- Hf6Ir5Mo [Cmmm]: r²SCAN ρλ along the worst axis 13.2 ×10⁻¹⁶ Ω m²
- AuGeLaMg2 [I4mm]: r²SCAN imaginary dielectric function ε_2 (interband only) at 3 eV 12, imaginary dielectric function ε_2 (interband only) at 5 eV 7.2
- CaCl5Cs2Tl [P4/mmm]: r²SCAN+rVV10 shifted to the HSE06 gap direct absorption edge (α = 1 μm⁻¹) 4.59 eV, calculated optical absorption onset relative to E_g 0.01 eV, direct absorption edge (α = 10 μm⁻¹) 5.09 eV, α_dir(589 nm) 0.00 per μm, ideal PCE at 0.5 μm absorber thickness (direct transitions only) 0.0 %
- Li6N6Ti2U [P-31m]: r²SCAN absolute value of the nuclear quadrupole coupling constant of titanium 2.20 MHz, highest nuclear quadrupole resonance frequency of titanium 0.471 MHz, principal EFG component V_zz at the N site -1.74 ×10²¹ V/m², N-site field-gradient asymmetry parameter 0.19, absolute value of the nuclear quadrupole coupling constant of nitrogen 0.859 MHz, highest nuclear quadrupole resonance frequency of nitrogen 0.685 MHz
- cebaite-(Ce) (Ba3C5Ce2F2O15): HSE06 calculated band gap 4.71 eV
- FeMgO8Se2 [I-4m2]: r²SCAN+U shifted to the HSE06 gap calculated optical absorption onset relative to E_g 2.32 eV, direct absorption edge (α = 10 μm⁻¹) 5.53 eV, α_dir(589 nm) 0.00 per μm, ideal PCE at 0.5 μm absorber thickness (direct transitions only) 0.3 %
- Br2PtS6 [P-1]: r²SCAN+SOC spin-orbit-induced spin splitting in the valence band 0.00 meV, k-linear spin-splitting coefficient of the valence band 0.00 eV Å, CB spin splitting 0.00 meV, conduction-band spin-splitting coefficient α 0.00 eV Å
- Fe3IrP2 [Pmc21]: r²SCAN maximum local spin magnetic moment μ_spin within a sphere 2.53 Bohr magnetons, stabilization energy of the best altermagnetic state over the best competing magnetic state -131 meV per magnetic atom
- Ag2F8FePb [P2/m]: r²SCAN+U electron effective mass m* 3.60 m₀
- LiNpRbSe3 [Cmcm]: r²SCAN+rVV10 hole eff. mass (a direction) 1.2 m₀, effective hole mass along the crystallographic c axis 3.1 m₀
- As2Mg2Pu [P-3m1]: r²SCAN Pu spin moment magnitude (with SOC) 5.07 Bohr magnetons, net spin moment with SOC 5.81 μB per formula unit
- Na4Pt3 [P6/mmm]: r²SCAN imaginary dielectric function ε_2 (interband only) at 3 eV 7.7, imaginary dielectric function ε_2 (interband only) at 5 eV 3.5
- AgCaCoF6 [Cc]: HSE06 calculated band gap 2.17 eV
- LuO(OH) [P21/m]: r²SCAN+SOC spin-orbit-induced spin splitting in the valence band 0.00 meV, k-linear spin-splitting coefficient of the valence band 0.00 eV Å, CB spin splitting 0.00 meV, conduction-band spin-splitting coefficient α 0.00 eV Å
- K2NpO6Ta [Fm-3m]: r²SCAN+U average QTAIM atomic volume of K 16.9 Å^3, average QTAIM atomic volume of Np 14.8 Å^3, average QTAIM atomic volume of Ta 9.1 Å^3, average QTAIM atomic volume of O 14.0 Å^3
- Fe3Pt5 [C2/c]: r²SCAN density of states at the Fermi energy 0.50 per eV per atom